Computed values

A C atom (bonded to 4 Si at 1.85 to 2.00 Å; 2.0 Å from the defect's centre; 1.3 Å into the 4H-SiC from the interface at the Si face (0001) of 4H-SiC) at a Si dangling bond (backed by three C) (charge -1; 0.5 Å into the 4H-SiC from the interface at the Si face (0001) of 4H-SiC) in a stack of nitrided SiO2 on the polar faces of 4H-SiC was studied in HSE06 (remark: one small model of the interface), where its q$_{IAO}$(C) in the ground state equals -1.05 e.